First-principles data

- ScSb₃Se₄Te₂ [Cm]: HSE06+D3 shortest Se–neighbor distance in the first coordination shell 2.640 Å, largest Se–ligand distance in the first coordination shell 3.277 Å
- ordered Cu₂Hf₀.₅Zr₀.₅Se₃ [Pm]: r2SCAN+D3(BJ) shortest Se–neighbor distance in the first coordination shell 2.441 Å, largest Se–ligand distance in the first coordination shell 2.789 Å
- Sn2MnSe3S3 [Cm]: r2SCAN+rVV10 shortest Se–neighbor distance in the first coordination shell 2.519 Å, largest Se–ligand distance in the first coordination shell 2.676 Å
- Al₂Se₃S₂ [Cm]: HSE06 shortest Se–neighbor distance in the first coordination shell 2.445 Å, largest Se–ligand distance in the first coordination shell 2.836 Å